monoclinic Li2MnCl6 (P2_1/c, no. 14) / r²SCAN+U / b-axis hole mass m_h,b 8.0 m_0 / m_h at 18° to the (100) plane normal 14 m_0 / m_h at 18° to [001] 38 m_0
trigonal Ba4Ta2O9 (P-3c1, no. 165) / r2SCAN / valence-band hole effective mass within the ab plane 5.0 m_0
orthorhombic Sr3CaMn3TiO12 (Pma2, no. 28) / r²SCAN+U / c-axis hole effective mass 1.0 m_0 / hole effective mass along [100] 2.4 m_0 / b-axis hole mass m_h,b 3.3 m_0
triclinic C10H9ClN4S (P-1, no. 2) / r²SCAN+rVV10 / hole eff. mass (21° from a) 2.5 m_0 / hole effective mass at 29° from the normal to the ac plane 4.5 m_0 / effective mass of holes at an angle of 2° to [11−1] 10 m_0
tetragonal KAtCl4 (I4/mcm, no. 140) / r²SCAN+rVV10 / valence-band hole effective mass within the ab plane 28 m_0 / c-axis hole effective mass 17 m_0
monoclinic Ag3RuF6 (P2_1/c, no. 14) / r2SCAN / m_h at 11° to the (100) plane normal 15 m_0 / b-axis hole mass m_h,b 36 m_0 / m_h at 11° to [001] 43 m_0
monoclinic K2Hg2Te2S (C2/m, no. 12) / r²SCAN+rVV10 / b-axis hole mass m_h,b 0.30 m_0 / hole effective mass m_h* at 22° from the (001) normal 2.4 m_0 / effective mass of holes at an angle of 3° to [10−1] 5.1 m_0
monoclinic K3La2AcTe6 (C2/m, no. 12) / r²SCAN+rVV10 / hole effective mass along [100] 0.68 m_0 / b-axis hole mass m_h,b 0.68 m_0 / effective hole mass along the ab-plane normal 2.3 m_0
In3AsS3 (Cm) / r²SCAN+rVV10 / b-axis hole mass m_h,b 0.30 m_0 / hole eff. mass (11° from a) 3.2 m_0 / hole effective mass m_h* at 11° from the (001) normal 9.4 m_0
monoclinic Rb2NaGaO3 (C2/m, no. 12) / r2SCAN / hole effective mass m_h* at 14° from the (001) normal 7.3 m_0 / b-axis hole mass m_h,b 11 m_0 / hole eff. mass (14° from a) 24 m_0
Li2ThBr6 (P-31m) / r²SCAN+rVV10 / valence-band hole effective mass within the ab plane 6.1 m_0 / c-axis hole effective mass 1.3 m_0
tetragonal HfTiO4 (I4_1md, no. 109) / r2SCAN / valence-band hole effective mass within the ab plane 1.8 m_0 / c-axis hole effective mass 2.6 m_0
orthorhombic PtSiP (Pbca, no. 61) / r2SCAN / c-axis hole effective mass 0.12 m_0 / hole effective mass along [100] 0.39 m_0 / b-axis hole mass m_h,b 0.69 m_0
C7H8N4 (P21212) / r²SCAN+rVV10 / hole effective mass along [100] 4.5 m_0 / c-axis hole effective mass 6.3 m_0 / b-axis hole mass m_h,b 48 m_0
Ba2Sr4N3I3 (P-3m1) / r²SCAN+rVV10 / valence-band hole effective mass within the ab plane 7.0 m_0
rhombohedral AlCr3VS8 (R3m, no. 160) / r2SCAN / valence-band hole effective mass within the ab plane 14 m_0 / c-axis hole effective mass 11 m_0
monoclinic Mg(SCN)2·4H2O (P2_1/c, no. 14) / r²SCAN+rVV10 / c-axis hole effective mass 1.9 m_0 / b-axis hole mass m_h,b 6.3 m_0 / m_h* normal to the bc plane 29 m_0
K2LiRhBr6 (P-3m1) / r²SCAN+rVV10 / valence-band hole effective mass within the ab plane 4.2 m_0 / c-axis hole effective mass 2.6 m_0
monoclinic Lu(CH3ON)2(HCO2)3 (C2, no. 5) / r2SCAN / hole effective mass m_h* at 14° from the (001) normal 2.0 m_0 / b-axis hole mass m_h,b 6.3 m_0 / hole eff. mass (14° from a) 9.9 m_0
monoclinic CaAgScTe3 (C2/m, no. 12) / r²SCAN+rVV10 / b-axis hole mass m_h,b 0.14 m_0 / m_h at 13° to [001] 0.82 m_0 / m_h at 13° to the (100) plane normal 1.5 m_0
tetragonal MgZnS2 (I-42d, no. 122) / r2SCAN / valence-band hole effective mass within the ab plane 1.2 m_0 / c-axis hole effective mass 1.1 m_0
KTlFe2Cl8 (C2/m) / r²SCAN+U+rVV10 / effective mass of holes at an angle of 3° to [101] 3.3 m_0 / b-axis hole mass m_h,b 6.5 m_0 / hole effective mass along [10−1] 14 m_0
orthorhombic La3NpO8 (Cmcm, no. 63) / r2SCAN / c-axis hole effective mass 1.7 m_0 / b-axis hole mass m_h,b 4.4 m_0 / hole effective mass along [100] 5.6 m_0
monoclinic Ca2SiO4 (C2, no. 5) / r2SCAN / m_h at 16° to the (100) plane normal 3.7 m_0 / m_h at 16° to [001] 20 m_0 / b-axis hole mass m_h,b 21 m_0
orthorhombic SrNb2S4 (Pbcm, no. 57) / r2SCAN / b-axis hole mass m_h,b 0.41 m_0 / hole effective mass along [100] 0.75 m_0 / c-axis hole effective mass 0.81 m_0
monoclinic TlYCrCl6 (C2, no. 5) / r²SCAN+U+rVV10 / effective mass of holes at an angle of 4° to [10−1] 4.9 m_0 / b-axis hole mass m_h,b 26 m_0
orthorhombic SbSeBr (Pnma, no. 62) / r²SCAN+rVV10 / c-axis hole effective mass 0.65 m_0 / b-axis hole mass m_h,b 0.86 m_0 / hole effective mass along [100] 1.3 m_0
tetragonal Ba2ScMoO6 (I4/mmm, no. 139) / r²SCAN+U / valence-band hole effective mass within the ab plane 4.0 m_0 / c-axis hole effective mass 38 m_0
trigonal Cs2CeGdS4 (P-3m1, no. 164) / r²SCAN+rVV10 / valence-band hole effective mass within the ab plane 45 m_0
trigonal FeGaTeO6 (P-31c, no. 163) / r²SCAN+U / valence-band hole effective mass within the ab plane 5.4 m_0 / c-axis hole effective mass 2.0 m_0
RbLi6NbO6 (R-3m) / r2SCAN / valence-band hole effective mass within the ab plane 1.6 m_0 / c-axis hole effective mass 4.3 m_0
monoclinic Li4NiRuO6 (C2, no. 5) / r²SCAN+U / b-axis hole mass m_h,b 4.6 m_0 / m_h at 18° to the (100) plane normal 7.2 m_0 / m_h at 18° to [001] 8.3 m_0